| formula | space group | case | theory | remark | surface formation energy [J/m2] |
|---|---|---|---|---|---|
| As$_{2}$PoTe$_{2}$ | R$\bar{3}$m, No. 166 | (10$\bar{1}$4) surface plane | r²SCAN+D4 | perhaps lowered by a distortion | 0.26 |
| Sc3CoC4 | Immm | (100) surface | DFT-r2SCAN | - | 2.26 |